First-principles data

scalar-relativistic CCSD(T) gives an isolated pair of neutral Zr and La atoms (lowest electronic state found, head-on collision, by centre-of-mass energy) (remark: not checked against measurements) an apsis of the collision at 1 eV of 1.996 Å, an apsis of the collision at 3 eV of 1.913 Å, an apsis of the collision at 10 eV of 1.749 Å, an apsis of the collision at 30 eV of 1.530 Å, an apsis of the collision at 100 eV of 1.245 Å and an apsis of the collision at 300 eV of 0.973 Å. RPBE//r²SCAN+rVV10 predicts that the reaction SnH4(g) → SnH3* + H* (dissociative adsorption) at neighbouring atoms of two dimers in one row (bare Si and bare Si) on clean Si(001)-2×1 (2.36 nm² cell) (remark: not checked against measurements; a state with two lone dangling bonds may have a lower, spin-polarized form) has a reaction energy from separated reactants to product of -1.63 eV.